Simulation summary

Cu3 S3 Se1 Ta1 (#160) by rSCAN (remark: doubtful: it includes the strain energy of another functional's geometry) => formation energy per atom -0.71 eV/atom
C1 Ge1 Si2 (#25), phosphorus on the silicon site (next to 4 Ge), 6.25% P-doped by PBEsol => lattice parameter along the a axis 3.411 Å, unit-cell parameter b 7.094 Å, cell parameter along the c axis 9.867 Å, average distance from the dopant site to its 4 nearest neighbors 2.306 Å, ΔV_atom/V_atom -0.344 %
Al2 N1 P1 (11-20) surface (#160), 10.3 Å thick layer by HSE06+D3(BJ) => theoretical min. direct gap 1.622 eV
Ge1 Si9 (#160) by PET-MAD-S 1.6 (machine-learned potential) => second-order elastic constant C44 48.89 GPa
Bi3 Sb1 Se1 Te5 (#8), ultrathin sheet, layer count 1 by PBE+D3(BJ) (remark: doubtful) => electron affinity χ 4.26 eV
lithium gold nickel oxide Li2AuNiO4 (#119), (100)-oriented surface, 8.6 Å thick layer by MACE-MPA-0 (machine-learned potential) => specific surface energy 0.35 J m-2
CdI2-type MgBr2 (#164), sulfur on the bromine site, (0001)-oriented, in-plane biaxial strain of -0.5%, 1 of 18 sites doped by PBE+D3(BJ) => substitution energy E_sub 2.50 eV
Hf3 S4 Se2, ultrathin sheet by PBEsol => lattice parameter along the a axis 3.637 Å, unit-cell parameter b 18.87 Å, height difference Δz between the highest and lowest atoms 3.232 Å
1T-TiSe2 (P-3m1), Sc substituting for Ti, under -3.6% of biaxial strain in the (0001) plane, 1 in 9 by PBE+D3(BJ) => lattice parameter along the a axis 3.357 Å, cell parameter along the c axis 6.021 Å, average distance from the dopant site to its 6 nearest neighbors 2.590 Å, ΔV_atom/V_atom 0.369 %
KCl, (110) film, about 11 Å thick, with Ag for the outermost K by PBE0@PBE => E_vac − E_VBM 8.46 eV
As1 Ga4 P1 Sb2 (#6) by PBE => theoretical band gap 0.00 eV
Al10 B1 Ga1 N12 (#1) by PBE => calculated density 3.487 g/cm³, average nearest-neighbor distance ⟨d_NN⟩ 1.834 Å, lattice parameter along the a axis 5.856 Å, unit-cell parameter b 6.195 Å, cell parameter along the c axis 7.924 Å, average distance from Ga to its 4 nearest neighbors 1.978 Å
Ti3Ni3BSi2 (P-62m) by PBEsol => near-Fermi-level density of states (DOS, window half-width ≈ 0.4 eV) 0.842 states/eV per atom
magnesium zinc oxide MgZnO2 (#115), neutral zinc vacancy defect, 32 atoms per supercell by PBE => total magnetization of the cell 2 μ_B, maximum local spin moment 0.343 μ_B
MnGa4 intermetallic (#229), neutral manganese interstitial, 30 atoms per supercell by optB88-vdW => near-Fermi-level density of states (DOS, window half-width ≈ 0.4 eV) 0.442 states/eV per atom, DOS spin polarization near E_F -23.69 %, total magnetization of the cell 1.317 μ_B, maximum local spin moment 1.395 μ_B
Be1 P2 Si1, (11-20) thin film, slab thickness of about 11 Å, indexed in the ordered cell, P atoms nearest the surface replaced with Sb by HSE03 => electron affinity χ 4.62 eV
orthorhombic SiP (#36) by r2SCAN+D3(BJ) => formation energy per atom -0.17 eV/atom; vs measured: formation enthalpy = -62 kJ/mol (298 K, relative to white phosphorus)
Al2 As2 In1 P1 (#156) by PBEsol => calculated density 4.088 g/cm³, average nearest-neighbor distance ⟨d_NN⟩ 2.458 Å, lattice parameter along the a axis 4.047 Å, cell parameter along the c axis 20.03 Å, average distance from As to its 4 nearest neighbors 2.511 Å, average distance from P to its 4 nearest neighbors 2.445 Å
2H-SiC (P63mc), (10-10) surface, 10.7 Å film, hydrogen-capped by PBE0@PBE => theoretical band gap 4.36 eV; vs measured: bulk SiC (2H, P63mc): band gap = 3.2 eV
MoNbS2Se2 (P-6m2), neutral Mo vacancy, 24-atom cell by PBE+D3(BJ) => near-Fermi-level density of states (DOS, window half-width ≈ 0.4 eV) 0.780 states/eV per atom
Ge3C (R3m) by GFN1-xTB (tight binding) => near-Fermi-level density of states (DOS, window half-width ≈ 0.4 eV) 0.131 states/eV per atom
cobalt gold silicide CoAuSi2 (#31), (100)-oriented surface, 5.3 Å thick layer by PBE => specific surface energy 1.28 J m-2
zirconium oxide ZrO2, (010) thin film, ≈8-Å-thick layer by HSE06@PBE => electron affinity χ 1.35 eV
Ge1 Hf2 O8 Si1 (#82), neutral fluorine interstitial defect, 24 atoms per supercell by HSE06@PBE => theoretical largest energy gap near the Fermi level 4.492 eV, theoretical energy gap between occupied and unoccupied states 1.526 eV, total magnetization of the cell 1 μ_B, maximum local spin moment 0.252 μ_B
Ta2Mo2AsP3 (Cm), neutral Mo vacancy (site 1 of 2), 24-atom cell by r2SCAN => mean outward relaxation of the nearest neighbours around the defect -0.046 Å, largest displacement of a host atom 0.114 Å
NiCu intermetallic (#12), (110)-oriented surface, 7.1 Å thick layer by WC => workfunction 4.31 eV
LuNbO4 (I41/amd), (110) surface, 10.1 Å film by HSE06@PBE => E_vac − E_VBM 8.73 eV
Hf4 S5 Se3 (#8), ultrathin sheet, layer count 1 by r2SCAN+rVV10 => electron affinity χ 5.19 eV
Nb4CN3 (Cmmm) by PBEsol => lattice parameter along the a axis 6.233 Å, unit-cell parameter b 8.800 Å, cell parameter along the c axis 3.107 Å
As1 Nb2 P1 (010) surface (#44), 5.1 Å thick layer by r2SCAN+D3(BJ)-ATM => theoretical band gap 0.00 eV
Ag5HgSbO6 (P-31c), neutral Ag vacancy (3-fold site), 26-atom cell by r2SCAN (remark: doubtful: the moment doesn't fit the electron count, so bands are partly filled on this k-mesh) => total magnetization of the cell 0.843 μ_B, maximum local spin moment 0.074 μ_B
As2 Ga1 In3 Sb2 (#25) by PBEsol (remark: doubtful) => Debye temperature from elastic wave velocities 223.1 K